Computed values

monoclinic V6C5(110) surface (C2/m, No. 12), film thickness 8.4 Å
functional: vdW-DF2
electronic DOS in a window of about ±0.2 eV centered on the Fermi energy: 0.715 states/eV per atom

tetragonal Pt4NiCu4(001) surface (I4/mmm, No. 139), film thickness 5.5 Å
functional: LDA
electronic DOS in a window of about ±0.2 eV centered on the Fermi energy: 1.255 states/eV per atom
spin polarization near the Fermi level: -11.74 %
highest spin magnetic moment among all atomic sites: 0.922 μB

α-TiAu(100) surface, film thickness 6.6 Å
functional: r2SCAN+SOC
electronic DOS in a window of about ±0.2 eV centered on the Fermi energy: 1.014 states/eV per atom

CoGa2Al6 (P-62m), (10-10) surface, 17.8 Å film
functional: PBEsol
electronic DOS in a window of about ±0.2 eV centered on the Fermi energy: 0.339 states/eV per atom

IrPt4Ni5 (P4/mmm)
functional: r2SCAN
electronic DOS in a window of about ±0.2 eV centered on the Fermi energy: 1.100 states/eV per atom
spin polarization near the Fermi level: -43.75 %
highest spin magnetic moment among all atomic sites: 0.968 μB

cubic NbGe(001) surface (P213, No. 198), film thickness 15.3 Å
functional: HSE06
electronic DOS in a window of about ±0.2 eV centered on the Fermi energy: 0.337 states/eV per atom

tetragonal V4Mo4Cr (I4/mmm, No. 139)
functional: PBEsol
electronic DOS in a window of about ±0.2 eV centered on the Fermi energy: 0.700 states/eV per atom
G_VRH: 93.26 GPa
aggregate Young's modulus Y (VRH): 248.1 GPa
elastic stiffness constant C11: 426.9 GPa
elastic stiffness constant C12: 151.8 GPa
elastic stiffness constant C13: 151.9 GPa

tetragonal YFePdSi2 (I-4m2, No. 119)
functional: PBEsol+SOC
electronic DOS in a window of about ±0.2 eV centered on the Fermi energy: 0.578 states/eV per atom

monoclinic pentamagnesium digallide(001) surface (C2/c, No. 15), film thickness 11.3 Å
functional: LDA
electronic DOS in a window of about ±0.2 eV centered on the Fermi energy: 0.402 states/eV per atom

ordered Mn2Ga0.5Al0.5, (100)-oriented slab, ~8 Å thick ({110} of the parent tetragonal lattice), outermost Al replaced by In
functional: PBEsol
remark: doubtful
electronic DOS in a window of about ±0.2 eV centered on the Fermi energy: 0.693 states/eV per atom
spin polarization near the Fermi level: 14.33 %
highest spin magnetic moment among all atomic sites: 1.511 μB

orthorhombic MoPt2(100) surface (Immm, No. 71), film thickness 9.6 Å
functional: HSE06
electronic DOS in a window of about ±0.2 eV centered on the Fermi energy: 0.404 states/eV per atom

monoclinic ScHf5C6(010) surface (C2/m, No. 12), film thickness 9.8 Å
functional: r2SCAN+SOC
electronic DOS in a window of about ±0.2 eV centered on the Fermi energy: 0.351 states/eV per atom

MgZnIn, (11-20)-oriented slab, approximately 9 Å thick, with Tl on the outermost In sites
functional: r2SCAN
electronic DOS in a window of about ±0.2 eV centered on the Fermi energy: 0.351 states/eV per atom

hexagonal ordered Sc2In0.5Al0.5(11-20) surface (P-6m2, No. 187), film thickness 9.8 Å
functional: PBEsol
electronic DOS in a window of about ±0.2 eV centered on the Fermi energy: 1.283 states/eV per atom

cubic CoNiAs(110) surface (F-43m, No. 216), film thickness 9.5 Å
functional: LDA
electronic DOS in a window of about ±0.2 eV centered on the Fermi energy: 0.671 states/eV per atom

TaNb2Ru5 (Pbam), (100) surface, 10.8 Å film
functional: HSE06
electronic DOS in a window of about ±0.2 eV centered on the Fermi energy: 0.366 states/eV per atom

TaWMo2 (Immm)
functional: r2SCAN+SOC
electronic DOS in a window of about ±0.2 eV centered on the Fermi energy: 0.386 states/eV per atom
average electron speed at the Fermi level: 7.556 10⁵ m/s

rhombohedral Sc2Zr3Zn2(11-20) surface (R3m, No. 160), film thickness 11.9 Å
functional: r2SCAN+SOC
electronic DOS in a window of about ±0.2 eV centered on the Fermi energy: 0.938 states/eV per atom

tetragonal TiVMoCo (P4mm, No. 99)
functional: HSE06
electronic DOS in a window of about ±0.2 eV centered on the Fermi energy: 0.418 states/eV per atom
average electron speed at the Fermi level: 2.621 10⁵ m/s

tetragonal Ti2Cr (I4/mmm, No. 139)
functional: BLYP
electronic DOS in a window of about ±0.2 eV centered on the Fermi energy: 1.798 states/eV per atom
average electron speed at the Fermi level: 2.290 10⁵ m/s

anti-CdCl2-type diyttrium carbide(10-11) surface, film thickness 15.2 Å
functional: WC
electronic DOS in a window of about ±0.2 eV centered on the Fermi energy: 0.971 states/eV per atom

rhombohedral Ca4S3 (R-3m, No. 166)
functional: LDA
electronic DOS in a window of about ±0.2 eV centered on the Fermi energy: 0.210 states/eV per atom

CoPd2Ni (R3m)
functional: LDA
electronic DOS in a window of about ±0.2 eV centered on the Fermi energy: 1.359 states/eV per atom
spin polarization near the Fermi level: -72.88 %
highest spin magnetic moment among all atomic sites: 1.871 μB

tetragonal WCrB2 (I41md, No. 109)
functional: PBEsol
electronic DOS in a window of about ±0.2 eV centered on the Fermi energy: 0.463 states/eV per atom

PtNiAgAl3 (P3m1)
functional: EV93
remark: doubtful
electronic DOS in a window of about ±0.2 eV centered on the Fermi energy: 0.375 states/eV per atom

Nb2CN (Cmc21), (110) surface, 8.2 Å film
functional: PBEsol
electronic DOS in a window of about ±0.2 eV centered on the Fermi energy: 0.634 states/eV per atom

MgCu2 (P63/mmc), (10-10) surface, 8.5 Å film
functional: PBEsol
electronic DOS in a window of about ±0.2 eV centered on the Fermi energy: 0.398 states/eV per atom

tetragonal CuZn8(110) surface (I4/mmm, No. 139), film thickness 11.4 Å
functional: HSE12s
remark: doubtful
electronic DOS in a window of about ±0.2 eV centered on the Fermi energy: 0.282 states/eV per atom

rhombohedral FeCo3 (R-3m, No. 166)
functional: PBEsol
electronic DOS in a window of about ±0.2 eV centered on the Fermi energy: 1.108 states/eV per atom
average electron speed at the Fermi level: 2.968 10⁵ m/s
highest spin magnetic moment among all atomic sites: 2.261 μB

IrPdZnSn (I-4m2), (100) surface, 6.2 Å film
functional: r2SCAN+SOC
electronic DOS in a window of about ±0.2 eV centered on the Fermi energy: 0.475 states/eV per atom

monoclinic Y2Al3Si2(001) surface (C2/m, No. 12), film thickness 19.3 Å
functional: HSE06
electronic DOS in a window of about ±0.2 eV centered on the Fermi energy: 0.336 states/eV per atom

tetragonal ScTi4Ir5(110) surface (P4/mmm, No. 123), film thickness 8.3 Å
functional: r2SCAN
remark: doubtful
electronic DOS in a window of about ±0.2 eV centered on the Fermi energy: 0.653 states/eV per atom